Simulation summary

TaSi in Immm was studied in r2SCAN, where its magnetic moment equals 0.00 μB/atom.
Within r2SCAN, monoclinic CaC$_{2}$-III is found to have a magnetic moment of 0.00 μB/atom.